DFT results

Formula	Space group	Functional	Remark	Top optical phonon [cm-1]
ordered In0.6Ga0.4Te0.6Se0.4	I4/mmm, #139	PBEsol	without LO-TO splitting	143
AcTlSe2	R-3m, #166	MACE-MPA-0 (machine-learned potential)	without LO-TO splitting	133
cesium tin fluoride	Pnma, #62	PET-MAD-S 1.6 (machine-learned potential)	without LO-TO splitting	473
TiMoSn	I4/mmm, #139	PBEsol	without LO-TO splitting	270
Sc2GeTe	R3m, #160	PBEsol	without LO-TO splitting	257
ordered Mg0.4Zn0.6S0.8Te0.2	R3m, #160	PBEsol	without LO-TO splitting	392
Co4PdNi	Amm2, #38	PBEsol	without LO-TO splitting	300
ScInSnF6	P3	r2SCAN+rVV10	doubtful; without LO-TO splitting	517
RaGaAs	P3m1, #156	PBEsol	without LO-TO splitting	166
Pd5Al2	C2/c, #15	PBEsol	without LO-TO splitting	314
Ru2Co2CuAl5	P4/mmm	SevenNet-l3i5 (machine-learned potential)	without LO-TO splitting	374
Mo2RuCu	P4mm, #99	MACE-MPA-0 (machine-learned potential)	without LO-TO splitting	181